Calculated properties

compound & space group & functional & computed energy band gap [eV] \\
\hline
TlIn$_{2}$B$_{3}$O$_{9}$ & C2/c & r2SCAN+rVV10 & 2.50 \\
Ti$_{3}$Pb$_{2}$O$_{8}$ & C2/m & an optimally tuned hybrid with spin-orbit coupling & 2.91 \\